Calculated properties

BiSb₃Se₃Te₃ [Cm], neutral antisite bismuth on the selenium sublattice (Bi_Se) (next to 3 Bi and 3 Sb), vs. pure elements, 30 atoms/cell
functional: BLYP+D3
remark: doubtful: it includes the strain energy of another functional's geometry
ΔEf: 1.80 eV

cassiterite (tin dioxide), neutral oxygen interstitial (Oᵢ), supercell of 24 atoms, under oxygen-rich conditions
functional: r²SCAN
ΔEf: 2.55 eV

MnFeAuAl [F-43m], neutral vacant manganese site (Va_Mn), vs. pure elements, 32 atoms/cell
functional: GGA-PBEsol
ΔEf: 0.88 eV

W₂MoS₅Te [Cm], neutral vacant sulfur site (Va_S) (site 2 of 5), vs. pure elements, 27 atoms/cell
functional: r²SCAN
remark: doubtful: it includes the strain energy of another functional's geometry
ΔEf: 3.03 eV

FePtNi6 [P4/mmm], neutral Ni vacancy (next to 8 Ni and 4 Pt), 32-atom cell, from the pure elements
functional: LDA
remark: doubtful: it includes the strain energy of another functional's geometry
ΔEf: 1.95 eV

Ti₂CN [R-3m], neutral vacant titanium site (Va_Ti) (next to 6 C), vs. pure elements, 32 atoms/cell
functional: r²SCAN+rVV10
remark: doubtful: it includes the strain energy of another functional's geometry
ΔEf: 7.88 eV

InAlO₃ [P6₃/mmc], neutral vacant indium site (Va_In), vs. pure elements, 30 atoms/cell
functional: LDA
remark: doubtful: it includes the strain energy of another functional's geometry
ΔEf: 9.26 eV

KCl (potassium chloride), neutral oxygen interstitial (Oᵢ), supercell of 32 atoms, under chlorine-rich conditions
functional: GGA-PBE
ΔEf: 1.22 eV

ordered Hf₀.₅Ti₀.₅CoSb [R3m], neutral antisite hafnium on the antimony sublattice (Hf_Sb) (4-fold site), vs. pure elements, 24 atoms/cell
functional: GGA-PBEsol
ΔEf: 3.07 eV

γ-Ge3N4 [Fd-3m], neutral Ge vacancy (4-fold site), 28-atom cell, N-rich
functional: GGA-PBEsol
remark: doubtful
ΔEf: 7.88 eV

PtS2, neutral S-on-Pt antisite in a sheet, under +2% of biaxial strain in its plane, 36-atom cell, S-rich
functional: r²SCAN
remark: doubtful: it includes the strain energy of another functional's geometry
ΔEf: 1.85 eV

wurtzite H₄NF, neutral vacant fluorine site (Va_F), vs. pure elements, 36 atoms/cell
functional: SevenNet-0 (machine-learned potential)
ΔEf: 4.36 eV

ordered InGa₀.₅Al₀.₅O₃ [R3], neutral vacant oxygen site (Va_O) (site 1 of 2), vs. pure elements, 40 atoms/cell
functional: AM05
remark: doubtful: it includes the strain energy of another functional's geometry
ΔEf: 4.60 eV

fcc ruthenium, neutral ruthenium interstitial (Ruᵢ), vs. pure elements, 27 atoms/cell
functional: LDA
remark: doubtful
ΔEf: 8.09 eV

Bi₃SbTe₆, neutral vacant tellurium site (Va_Te) (site 4 of 6) in a sheet, vs. pure elements, 20 atoms/cell
functional: GGA-PBE
ΔEf: 1.72 eV

ordered Mg₀.₅Cd₀.₂₅Zn₀.₂₅O [P4/mmm], neutral antisite cadmium on the zinc sublattice (Cd_Zn), vs. pure elements, 32 atoms/cell
functional: r²SCAN
ΔEf: 0.58 eV